DFT results

GGA-PBEsol gives Li2YBiTe4 (P2/m) a min. optical phonon freq. at Γ (imag. as negative) of 32.02 cm-1, an average electronic part of the relative permittivity of 12.27 and an isotropically averaged refractive index n(λ → ∞) of 3.503.
PET-OMat-S (machine-learned potential) predicts that orthorhombic B2 Co1 Ir2 Sc1 (Cccm) (under biaxial strain of -2% in the (010) plane) has a min. optical phonon freq. at Γ (imag. as negative) of 35.09 cm-1.
r²SCAN gives Au4TeSe5 (I4/m) a min. optical phonon freq. at Γ (imag. as negative) of -30.88 cm-1.
HSE gives trigonal As1 F6 In1 V1 (P3) a min. optical phonon freq. at Γ (imag. as negative) of 78.32 cm-1.
HSE predicts that Ir2AgZn3 (Cmmm) has a min. optical phonon freq. at Γ (imag. as negative) of 62.77 cm-1.
r²SCAN predicts that tetragonal B2 Co2 Ta1 (I4/mmm) has a min. optical phonon freq. at Γ (imag. as negative) of 156.7 cm-1.
r²SCAN gives orthorhombic Cu2 S3 Sn1 (Imm2) a min. optical phonon freq. at Γ (imag. as negative) of 65.19 cm-1, an average κ_L at 300 K of 6.364 W/(m K) and a κ_l,avg (300 K, no isotope scattering) of 6.417 W/(m K). Measurements on Cu2 S3 Sn1 (phase not stated) find a thermal conductivity of 2.8 W/(m K) (polycrystal, 298 K).
HSE gives TiNbMo4 (F-43m) a min. optical phonon freq. at Γ (imag. as negative) of 168.2 cm-1.
r2SCAN+D3(BJ)-ATM gives Ca2CdWO6 (R3) a min. optical phonon freq. at Γ (imag. as negative) of 126.7 cm-1, an average electronic part of the relative permittivity of 4.298, an isotropically averaged refractive index n(λ → ∞) of 2.073 and an optical birefringence (extraordinary minus ordinary) of -0.034.
r²SCAN predicts that Ni2PdIn (P4/mmm) has a min. optical phonon freq. at Γ (imag. as negative) of 118.4 cm-1.
PET-OMat-S (machine-learned potential) gives tetragonal Al1 Ge5 Ni4 Rh2 (I4/mmm) a min. optical phonon freq. at Γ (imag. as negative) of 46.61 cm-1.
SOGGA predicts that HfNi (P4/nmm) has a min. optical phonon freq. at Γ (imag. as negative) of 104.0 cm-1.
r2SCAN+rVV10 gives orthorhombic B4 N1 P3 (Imm2) a min. optical phonon freq. at Γ (imag. as negative) of 19.64 cm-1.
HSE predicts that rhombohedral Ga1 In2 N5 Y2 (R-3m) has a min. optical phonon freq. at Γ (imag. as negative) of 57.58 cm-1.
GGA-PBEsol gives MoNiGa (Imma) a min. optical phonon freq. at Γ (imag. as negative) of 88.42 cm-1, an e-ph coupling constant of 0.342 and a 300 K electron mean free path of 5.106 nm.
r²SCAN gives tetragonal Ba1 Ge1 Mn1 (P4/nmm) (remark: doubtful: this method may have relaxed the cell to another structure than the given one) a min. optical phonon freq. at Γ (imag. as negative) of 61.51 cm-1.
r²SCAN gives tetragonal Ge2 La1 Pd1 Sn1 (I4mm) a min. optical phonon freq. at Γ (imag. as negative) of 64.02 cm-1.
GGA-PBEsol predicts that theta-TaN (P-6m2) (+1.5% biaxial strain in (10-10), no Poisson relaxation) has a min. optical phonon freq. at Γ (imag. as negative) of 495.6 cm-1.
HSE predicts that rhombohedral Ag1 Br6 Cu1 (R-3) (remark: doubtful: a missing or small moment may come from starting with too little spin, or none) has a min. optical phonon freq. at Γ (imag. as negative) of -100.8 cm-1.
HSE gives trigonal As1 Au1 Pb1 (P3m1) a min. optical phonon freq. at Γ (imag. as negative) of 40.46 cm-1.
rVV10 gives trigonal S1 Se3 Sn1 Ta1 (P3m1) a min. optical phonon freq. at Γ (imag. as negative) of 22.53 cm-1.
SOGGA predicts that rhombohedral As1 Sb3 (R-3m) (remark: doubtful: it relaxed to a cell whose proportions differ from the given one's by over 8%) has a min. optical phonon freq. at Γ (imag. as negative) of 40.27 cm-1.
GGA-PBEsol predicts that delta-TaNO has a min. optical phonon freq. at Γ (imag. as negative) of 96.22 cm-1, an average electronic part of the relative permittivity of 7.487 and an isotropically averaged refractive index n(λ → ∞) of 2.736.
MACE-MPA-0 (machine-learned potential) predicts that tetragonal Cd1 Ni1 Si2 Y1 (I-4m2) (with the lattice vectors of YNiZnSi2) has a min. optical phonon freq. at Γ (imag. as negative) of 108.2 cm-1.
GFN1-xTB (tight binding) predicts that trigonal ordered ZrS1.5Se0.5 (P3m1) (remark: doubtful: it relaxed to a cell whose proportions differ from the given one's by over 8%) has a min. optical phonon freq. at Γ (imag. as negative) of 27.98 cm-1.
MACE-MPA-0 (machine-learned potential) predicts that monoclinic ordered MoSi0.5Ge1.5 (C2) has a min. optical phonon freq. at Γ (imag. as negative) of 83.06 cm-1.
GGA-PBEsol predicts that tetragonal B1 C2 In2 (I4/mmm) has a min. optical phonon freq. at Γ (imag. as negative) of 91.63 cm-1.
r²SCAN gives tetragonal Cu2 Mg1 O4 (I4_1/amd) a min. optical phonon freq. at Γ (imag. as negative) of 80.42 cm-1, an average κ_L at 300 K of 26.41 W/(m K), a lattice thermal conductivity κ_⊥ (normal to c) at 300 K of 37.01 W/(m K), a c-axis phonon thermal conductivity κ_ph at T = 300 K of 5.205 W/(m K) and a κ_l,avg (300 K, no isotope scattering) of 26.88 W/(m K).
PET-MAD-S 1.6+D3(BJ) (machine-learned potential) gives cinnabar (HgS) (under biaxial strain of -0.8% in the (11-20) plane) a min. optical phonon freq. at Γ (imag. as negative) of 39.97 cm-1.
GGA-PBEsol predicts that IrRh5Ni3 (P31m) (on the lattice of Co5IrNi3) has a min. optical phonon freq. at Γ (imag. as negative) of 138.0 cm-1.
PBEsol+D4 predicts that tetragonal Ag1 Bi1 F4 (P4/mmm) has a min. optical phonon freq. at Γ (imag. as negative) of 68.13 cm-1, an average electronic part of the relative permittivity of 3.475, an isotropically averaged refractive index n(λ → ∞) of 1.864 and an optical birefringence (extraordinary minus ordinary) of -0.048.
GGA-PBEsol predicts that tetragonal Au1 O1 (P4_2/mmc) has a min. optical phonon freq. at Γ (imag. as negative) of 104.0 cm-1.